First-principles data

[r²SCAN ΔSCF on r²SCAN+rVV10 geometries] adsorbate-free Mo(110), surface Mo atom (bonded to 10 Mo, and to 3 C of the adsorbate; level with the adsorbate-free surface's top heavy atom) beside the adsorbed product of the step aniline → NHPh* + H* (aniline dissociates at a bond to H), coverage 0.89 per nm² (remark: its lab check passed, but had no case like this; the product may have lower forms): Mo 3d5/2 core-electron binding energy (CEBE) from EF on a scale anchored to one measured line = 227.68 eV, Mo 3d5/2 CLS relative to the substrate component = -0.21 eV, Mo 3d5/2 initial-state shift vs. the substrate line = -0.13 eV, final-state relaxation term in BE(Mo 3d5/2) − BE(substrate Mo 3d5/2) = -0.08 eV